formula, case, method, remark, binding energy before reaction (negative if bound) [eV], reaction energy from separated reactants to product [eV]
otherwise Cl-covered Si(001)-2×1, "reaction AsH3(g) → AsH2* + H* (dissociative adsorption) at the two atoms of one dimer (bare Si and bare Si), 2.36 nm² cell", r2SCAN+rVV10, not checked against measurements, -1.17, -2.67